Computed values

[r2SCAN meta-GGA] millerite (NiS), (11-20) facet, film thickness 18.8 Å: work function = 5.42 eV
[DFT-LDA] Au3Sr(11-20) [No. 166], film thickness 9.3 Å: work function = 4.55 eV
[HISS+SOC] ZnRhRuTi, (110)-oriented film, approximately 9 Å thick: work function = 4.61 eV
[DFT (PBEsol)] PtN2, (001) film, about 12 Å thick, with P for the outermost N: work function = 5.13 eV
[r2SCAN meta-GGA] AuPdYMg, (110)-oriented film, thickness ≈ 12 Å, Ag substituted for the outermost Au: work function = 3.40 eV
[DFT (PBEsol)] Zn2AuLa3(110) [No. 123], film thickness 7.9 Å: work function = 3.15 eV
[DFT-LDA] TiSi(010) [No. 63], film thickness 9.3 Å: work function = 3.77 eV
[WC] PdTi2, (101)-oriented film, thickness ≈ 12 Å, Bi substituted for the outermost Ti: work function = 4.26 eV
[HSEsol] RhCa2(111) [No. 225], film thickness 11.8 Å: work function = 2.65 eV
[DFT (PBEsol)] RhTiP(10-10) [No. 189], film thickness 21.5 Å: work function = 3.79 eV
[vdW-DF2] MoV2S6 [No. 12], 2D form, 1L nanosheet: work function = 5.76 eV
[DFT (PBEsol)] NiPd2(010) [No. 71], film thickness 9.2 Å: work function = 5.11 eV
[HISS] Au2Ni(001) [No. 12], film thickness 13.4 Å (remark: doubtful): work function = 4.73 eV
[DFT (PBEsol)] Pt5Co, (110)-oriented film, roughly 8 Å in thickness, corresponding to a {100} face of the cubic parent: work function = 5.58 eV
[r2SCAN meta-GGA] IrLaMgSi2(100) [No. 119], film thickness 8.2 Å: work function = 3.59 eV
[r2SCAN+rVV10] Al6Ga2Co(10-10) [No. 189], film thickness 11.8 Å: work function = 4.38 eV